* BaTaTeO6 (P-31c): r2SCAN unscreened plasma frequency 1.78 eV, RMS Fermi velocity 2.76 ×10⁵ m/s, product of electrical resistivity ρ and carrier mean free path λ 43.8 ×10⁻¹⁶ Ω m², lowest free-carrier plasma energy 0.26 eV, ω_p,max 2.17 eV, ρλ product along the best axis 29.5 ×10⁻¹⁶ Ω m²